First-principles data

With r2SCAN, we obtain for a (100)-oriented surface of FrCuO2 in No. 63 (8.2 Å slab) a surface energy of 0.2 J/m^2. Calculations on the (100) surface of Cd5Se2Te3 in Imm2 (4.5 Å film) with PBEsol yield a surface energy of 0.2 J/m^2. Calculations on a (110)-oriented surface of V2RhPt3 in No. 25 (6.6 Å slab) with PET-OMat-S (machine-learned potential) yield a surface energy of 1.9 J/m^2. With r2SCAN, we obtain for a (110)-oriented surface of Cs2AgGaCl6 in No. 225 (10.8 Å slab) a surface energy of 0.2 J/m^2. Calculations on the (110) surface of RhCo in P4mm (3.7 Å film) with PET-OMat-S (machine-learned potential) yield a surface energy of 2.3 J/m^2. With HSE06, we obtain for the (100) surface of SrIn5 in Cmmm (7.0 Å film) (remark: doubtful: it includes the strain energy of another functional's geometry) a surface energy of 0.5 J/m^2. With LDA, we obtain for a (311)-oriented surface of Mg3Ga in No. 221 (11.7 Å slab) (remark: doubtful: it includes the strain energy of another functional's geometry) a surface energy of 0.9 J/m^2. With PET-MAD-S 1.6 (machine-learned potential), we obtain for a (100)-oriented surface of Pd7InSb2 in No. 139 (4.0 Å slab) a surface energy of 1.2 J/m^2. With r2SCAN+SOC, we obtain for a (110)-oriented surface of LaYAgZn in No. 216 (12.9 Å slab) (remark: doubtful: it includes the strain energy of another functional's geometry) a surface energy of 0.9 J/m^2. With LDA, we obtain for a (010)-oriented surface of MgCoAs in No. 62 (7.9 Å slab) (remark: doubtful: it includes the strain energy of another functional's geometry) a surface energy of 1.4 J/m^2. Calculations on a (100)-oriented surface of CaSn2Te3 in No. 71 (11.2 Å slab) with r2SCAN (remark: doubtful) yield a surface energy of 0.4 J/m^2. With HSE06, we obtain for the (11-20) surface of Cd2ZnSSe2 in P3m1 (4.1 Å film) a surface energy of 0.3 J/m^2. With r2SCAN, we obtain for the (100) surface of Ag2CdSiTe4 in I-42m (12.5 Å film) a surface energy of 0.5 J/m^2. With r2SCAN, we obtain for the (100) surface of CaPdGa2Ge in I4mm (6.2 Å film) a surface energy of 1.0 J/m^2. With HISS, we obtain for the (110) surface of La2O in P4/mmm (5.1 Å film) (remark: doubtful: it includes the strain energy of another functional's geometry) a surface energy of 0.6 J/m^2. Calculations on a (010)-oriented surface of K2N2Cl in No. 12 (12.6 Å slab) with LDA (remark: doubtful: it includes the strain energy of another functional's geometry) yield a surface energy of 0.3 J/m^2. Calculations on a (110)-oriented surface of CaPtP in No. 26 (3.8 Å slab) with r2SCAN+D3(BJ) yield a surface energy of 1.3 J/m^2. Calculations on a (100)-oriented surface of NaCuF3 in No. 62 (8.3 Å slab) with r2SCAN yield a surface energy of 0.4 J/m^2. With EAM (force field), we obtain for the (100) surface of TaFe2Pt in I-4m2 (5.6 Å film) a surface energy of 2.5 J/m^2. With r2SCAN, we obtain for a (110)-oriented surface of RuRhZnSn in No. 216 (4.4 Å slab) a surface energy of 1.7 J/m^2. With vdW-DF-C09, we obtain for a (001)-oriented surface of LiInSi2O6 clinopyroxene (7.6 Å slab) (remark: doubtful: it includes the strain energy of another functional's geometry) a surface energy of 1.7 J/m^2. With HSE06, we obtain for the (001) surface of LaCuGe2 in Cmcm (8.4 Å film) (remark: doubtful: it includes the strain energy of another functional's geometry) a surface energy of 1.0 J/m^2. With r2SCAN, we obtain for a (110)-oriented surface of ZrAuGa in No. 216 (17.6 Å slab) a surface energy of 1.9 J/m^2. Calculations on the (010) surface of ZrPdSn in Pnma (4.5 Å film) with MACE-MPA-0 (machine-learned potential) (remark: doubtful) yield a surface energy of 1.2 J/m^2. Calculations on a (010)-oriented surface of Pb6S2SeTe3 in No. 12 (6.6 Å slab) with r2SCAN+rVV10 yield a surface energy of 0.7 J/m^2. Calculations on the (11-20) surface of CaIrGaAl in R3m (8.5 Å film) with PBEsol yield a surface energy of 1.4 J/m^2. Calculations on the (010) surface of Li2UTe3 in C2/m (6.4 Å film) with r2SCAN+SOC (remark: doubtful: it includes the strain energy of another functional's geometry) yield a surface energy of 0.8 J/m^2. With MACE-MPA-0 (machine-learned potential), we obtain for the (11-20) surface of InBi in P-6m2 (8.6 Å film) a surface energy of 0.2 J/m^2. Calculations on a (001)-oriented surface of cubic ZrN (15.9 Å slab) with LDA (remark: doubtful: it includes the strain energy of another functional's geometry) yield a surface energy of 1.9 J/m^2. With SCAN, we obtain for the (10-11) surface of ilmenite-type MgGeO3 in R-3 (12.3 Å film) (remark: doubtful: it includes the strain energy of another functional's geometry) a surface energy of 1.9 J/m^2. With r2SCAN, we obtain for a (10-10)-oriented surface of La3RhAl3Sn2 in No. 189 (12.9 Å slab) a surface energy of 0.9 J/m^2. Calculations on a (010)-oriented surface of NbPtGe in No. 62 (3.9 Å slab) with r2SCAN+SOC yield a surface energy of 1.8 J/m^2.